Calculated properties

GaAs (gallium arsenide), gallium-site tantalum, net charge +2 e / DFT (r2SCAN) (remark: such values missed their lab check, which had only other elements; one k-point can split like atoms by about 0.3 eV) / initial-state chemical shift of the Ga 2p binding energy with respect to the defect-free host, averaged over 12 atoms located 4.1 Å from the center of the defect 0.57 eV
GaN (gallium nitride), gallium-site lithium complexed with nitrogen-site arsenic, net charge 0 e / DFT (r2SCAN) (remark: such values missed their lab check, which had only other elements; HSE06 may give another structure) / Ga 2p binding energy shift from the defect-free crystal in the initial-state approximation, for one atom 3.1 Å from the defect centre (lower value of 2 site types at this distance) -0.09 eV / Ga 2p BE(defective) − BE(pristine), initial state only, 3-atom mean for the higher-valued of 2 kinds of site at 3.1 Å from the defect centre 0.24 eV / initial-state chemical shift of the Ga 2p binding energy with respect to the defect-free host, averaged over 2 atoms located 3.3 Å from the center of the defect -0.06 eV / Ga 2p EB(defective) − EB(pristine) in the initial-state picture for an atom 3.4 Å from the defect centre 0.10 eV / Ga 2p EB(defective) − EB(pristine) in the initial-state picture for an atom 3.5 Å from the defect centre 0.05 eV
beta-gallium oxide in C2/m, gallium-site lithium complexed with gallium-site indium, defect charge -2, Ga site with CN = 6, host d(Ga–O) = 1.94–2.07 Å / DFT (r2SCAN) (remark: such values missed their lab check, which had only other elements) / Ga 2p EB(defective) − EB(pristine) in the initial-state picture for an atom 2.6 Å from the defect centre -1.00 eV / Ga 2p EB(defective) − EB(pristine) in the initial-state picture for an atom 2.7 Å from the defect centre -0.99 eV / Ga 2p EB(defective) − EB(pristine) in the initial-state picture for an atom 3.9 Å from the defect centre -0.98 eV / Ga 2p EB(defective) − EB(pristine) in the initial-state picture for an atom 4.1 Å from the defect centre -0.61 eV